DFT results

Formula; Functional; Remark; Result
isolated Rh adatom on Rh(111) with 0.25 ML of Ni substituted into the surface layer; transition-state theory on RPBE with PBEsol's prefactor; "not checked against measurements; the program warned about an electronic state; functionals disagree on its spin; the added element's arrangement is assumed"; "site-to-site jump frequency per path along the easiest direction at 25 °C 2.3e+09 s⁻¹; site-to-site jump frequency per path along the easiest direction at 100 °C 9.4e+09 s⁻¹; site-to-site jump frequency per path along the easiest direction at 250 °C 4.8e+10 s⁻¹; site-to-site jump frequency per path along the easiest direction at 400 °C 1.2e+11 s⁻¹"
single F atom adsorbed on Ag(111); transition-state theory on RPBE with r2SCAN+rVV10's prefactor; "the same calculation in r2SCAN+rVV10 missed its lab check on barriers; only a scale, as the barrier is under 3 kT"; "site-to-site jump frequency per path along the easiest direction at 100 °C 2e+11 s⁻¹; site-to-site jump frequency per path along the easiest direction at 250 °C 4.6e+11 s⁻¹; site-to-site jump frequency per path along the easiest direction at 400 °C 7.3e+11 s⁻¹"
single adatom of Ru on Ta(110) with one quarter of its top-layer sites taken by Mo; transition-state theory on PBEsol with r2SCAN+rVV10's prefactor; "not checked against measurements; the added element's arrangement is assumed"; "site-to-site jump frequency per path along the easiest direction at 25 °C 0.0064 s⁻¹; site-to-site jump frequency per path along the easiest direction at 100 °C 5.1 s⁻¹; site-to-site jump frequency per path along the easiest direction at 250 °C 10000 s⁻¹; site-to-site jump frequency per path along the easiest direction at 400 °C 700000 s⁻¹"
Cl on graphene (one adsorbed atom); transition-state theory on rev-vdW-DF2 with r2SCAN+rVV10's prefactor; "the same calculation in r2SCAN+rVV10 missed its lab check on barriers; only a scale, as the barrier is under 3 kT"; "site-to-site jump frequency per path along the easiest direction at 25 °C 5.4e+11 s⁻¹; site-to-site jump frequency per path along the easiest direction at 100 °C 5.8e+11 s⁻¹; site-to-site jump frequency per path along the easiest direction at 250 °C 6.3e+11 s⁻¹; site-to-site jump frequency per path along the easiest direction at 400 °C 6.7e+11 s⁻¹"
a single Au adatom on Au(111); transition-state theory on r2SCAN+rVV10; "this method missed its lab check on barriers; only a scale, as the barrier is under 3 kT"; "site-to-site jump frequency per path along the easiest direction at 250 °C 7.8e+10 s⁻¹; site-to-site jump frequency per path along the easiest direction at 400 °C 1.5e+11 s⁻¹"
single Cu adatom on TiN(111), with a full layer of O in the places of the next N, and H on one O in three; transition-state theory on RPBE with r2SCAN+rVV10's prefactor; "the same calculation in r2SCAN+rVV10 missed its lab check on barriers; the adatom is only metastable, as it can react with the surface; an idealized termination"; "site-to-site jump frequency per path along the easiest direction at 25 °C 2.9e+10 s⁻¹; site-to-site jump frequency per path along the easiest direction at 100 °C 8.9e+10 s⁻¹; site-to-site jump frequency per path along the easiest direction at 250 °C 3.2e+11 s⁻¹"
single adatom of Ru on Cu(100) with one quarter of its top-layer sites taken by Mn; transition-state theory on RPBE with PBEsol's prefactor; "not checked against measurements; functionals disagree on its spin; the added element's arrangement is assumed"; "site-to-site jump frequency per path along the easiest direction at 25 °C 0.012 s⁻¹; site-to-site jump frequency per path along the easiest direction at 100 °C 9.5 s⁻¹; site-to-site jump frequency per path along the easiest direction at 250 °C 20000 s⁻¹; site-to-site jump frequency per path along the easiest direction at 400 °C 1.4e+06 s⁻¹"
single Mo atom adsorbed on Pd(111); transition-state theory on RPBE with PBEsol's prefactor; "the same calculation in r2SCAN+rVV10 missed its lab check on barriers; functionals disagree on its spin; the slab's magnetism may be an artefact; only a scale, as the barrier is under 3 kT"; "site-to-site jump frequency per path along the easiest direction at 25 °C 2.7e+11 s⁻¹; site-to-site jump frequency per path along the easiest direction at 100 °C 4.7e+11 s⁻¹; site-to-site jump frequency per path along the easiest direction at 250 °C 8.8e+11 s⁻¹; site-to-site jump frequency per path along the easiest direction at 400 °C 1.3e+12 s⁻¹"
single Rh adatom on clean ZrN(100); transition-state theory on r2SCAN+rVV10; "this method missed its lab check on barriers; the program warned about an electronic state"; "site-to-site jump frequency per path along the easiest direction at 25 °C 0.0080 s⁻¹; site-to-site jump frequency per path along the easiest direction at 100 °C 5.9 s⁻¹; site-to-site jump frequency per path along the easiest direction at 250 °C 11000 s⁻¹; site-to-site jump frequency per path along the easiest direction at 400 °C 710000 s⁻¹"
single adatom of Ru on W(110) with one quarter of its top-layer sites taken by Cu; transition-state theory on r2SCAN+rVV10; "not checked against measurements; the added element's arrangement is assumed"; "site-to-site jump frequency per path along the easiest direction at 25 °C 3.4e-09 s⁻¹; site-to-site jump frequency per path along the easiest direction at 100 °C 5.3e-05 s⁻¹; site-to-site jump frequency per path along the easiest direction at 250 °C 3.2 s⁻¹; site-to-site jump frequency per path along the easiest direction at 400 °C 1400 s⁻¹"
single P atom adsorbed on Co(0001); transition-state theory on r2SCAN+rVV10 with RPBE's prefactor; "this method missed its lab check on barriers; the program warned about an electronic state"; site-to-site jump frequency per path along the easiest direction at 25 °C 1.1e+11 s⁻¹
isolated Ru adatom on Ru(0001) with 0.25 ML of Ge substituted into the surface layer; transition-state theory on RPBE with PBEsol's prefactor; "not checked against measurements; the added element's arrangement is assumed"; "site-to-site jump frequency per path along the easiest direction at 25 °C 13000 s⁻¹; site-to-site jump frequency per path along the easiest direction at 100 °C 650000 s⁻¹; site-to-site jump frequency per path along the easiest direction at 250 °C 5.8e+07 s⁻¹; site-to-site jump frequency per path along the easiest direction at 400 °C 7e+08 s⁻¹"